Simulation summary

* reactant complex of the gas-phase reaction Hf(CH3O)3Cp + Si(OH)2(OSiH3)2 → Hf(OSi(OH)(OSiH3)2)(CH3O)3 + CpH, singlet; second reactant: a molecular model of a geminal silanol; surface modeled: silica: ωB97X-D3(BJ) entropy relative to the separated reactants at 298 K and 1 bar -241.2 J/(mol K), net Hirshfeld charge on the first reactant moiety 0.00 e
* post-reaction complex of the ligand exchange Pt(CH2CHCH2)2 + Al(CH3)3 → Pt(CH2CHCH2)(CH3) + Al(CH2CHCH2)(CH3)2 in the gas phase, singlet: ωB97X-D3(BJ) entropy relative to the separated reactants at 298 K and 1 bar -188.3 J/(mol K), length of the additional Pt-Al bond between the two reactants 2.57 Å, Pt-Al MBO (additional reactant–reactant bond) 0.41, net Hirshfeld charge on the first reactant moiety 0.21 e
* intermediate minimum on the potential energy surface for the gas-phase ligand exchange MoI4 + AlH3 → MoHI3 + AlH2I, triplet, with both the old and the new bonds, off the path: ωB97X-D3(BJ) entropy relative to the separated reactants at 298 K and 1 bar -135.7 J/(mol K), length of the additional Mo-Al bond between the two reactants 2.98 Å, Mo-Al MBO (additional reactant–reactant bond) 0.25, net Hirshfeld charge on the first reactant moiety 0.12 e, Nα − Nβ on the first reactant fragment 1.97
* reactant complex of the gas-phase insertion Si(CH3)3(N(CH3)2) + SiF2 → CH3N(CH3)Si(CH3)2SiF2CH3, singlet: ωB97X-D3(BJ) entropy relative to the separated reactants at 298 K and 1 bar -190.1 J/(mol K), length of the additional N-Si bond between the two reactants 2.08 Å, N-Si MBO (additional reactant–reactant bond) 0.51, net Hirshfeld charge on the first reactant moiety 0.31 e